1. La3PSb (No. 62): r2SCAN+rVV10 net magnetic moment 0.18 μB per atom
2. Mn3Si2Y (No. 191): r2SCAN net magnetic moment 0.00 μB per atom
3. Cl6Rb2RuTl (No. 87): r2SCAN+rVV10 net magnetic moment 0.00 μB per atom
4. Ca3Li2N6 (No. 51): r2SCAN net magnetic moment 0.02 μB per atom